First-principles data

hybrid DFT (HSE06) run on 4H-SiC, Si self-interstitial, 4H polytype, charge +1, spin 1/2, about C1 symmetry, nucleus: C with 4 Si at 1.82 to 1.89 Å, 3.71 Å from the atom with the most spin (remark: this charge is never the stable one; probably depends on the cell's size; sensitive to the k-mesh) finished: A(¹³C) principal value (smallest in magnitude) = 42.2 MHz, intermediate-magnitude principal value of the ¹³C hyperfine tensor = 42.6 MHz, principal ¹³C hyperfine coupling constant of largest magnitude = 43.6 MHz, core contribution to A_iso(¹³C) = 1.80 MHz